1. RhAsO4 (space group I41md, tetragonal): hybrid DFT (HSE06) clamped-ion dielectric permittivity ε(∞) 5.80, index of refraction (n) 2.41, Δn 0.285, R (below Eg) 0.171, optical polarizability 8.81 Å³ per formula unit
2. Mg2CaSe3 (space group Immm, orthorhombic): hybrid DFT (HSE06) clamped-ion dielectric permittivity ε(∞) 5.60, index of refraction (n) 2.37, Δn 0.012, R (below Eg) 0.165, optical polarizability 19.5 Å³ per formula unit
3. CrMnMg14O16 (space group Pmmm, orthorhombic): hybrid DFT (HSE06) clamped-ion dielectric permittivity ε(∞) 3.21, index of refraction (n) 1.79, Δn 0.011, R (below Eg) 0.080, optical polarizability 30.8 Å³ per formula unit
4. Al10Si2O19 (space group Pm, monoclinic): hybrid DFT (HSE06) clamped-ion dielectric permittivity ε(∞) 2.60, index of refraction (n) 1.61, Δn 0.035, R (below Eg) 0.055, optical polarizability 28.6 Å³ per formula unit
5. skutterudite iridium triantimonide: DFT (r2SCAN) clamped-ion dielectric permittivity ε(∞) 19.5, ionic dielectric constant ε_ion 5.64, index of refraction (n) 4.42, Δn 0.000, R (below Eg) 0.398, optical polarizability 20.8 Å³ per formula unit
6. MgSrGe2O6 (space group C2/c, monoclinic): hybrid DFT (HSE06) clamped-ion dielectric permittivity ε(∞) 3.06, index of refraction (n) 1.75, Δn 0.030, R (below Eg) 0.074, optical polarizability 12.2 Å³ per formula unit
7. Lu2BaO4 (space group Pnma, orthorhombic): DFT (r2SCAN) clamped-ion dielectric permittivity ε(∞) 4.11, ionic dielectric constant ε_ion 13.3, index of refraction (n) 2.03, Δn 0.032, R (below Eg) 0.115, optical polarizability 12.6 Å³ per formula unit
8. Bi2TbO4Br (space group P4/mmm, tetragonal): DFT (r2SCAN) clamped-ion dielectric permittivity ε(∞) 5.38, ionic dielectric constant ε_ion 18.9, index of refraction (n) 2.32, Δn 0.166, R (below Eg) 0.158, optical polarizability 19.8 Å³ per formula unit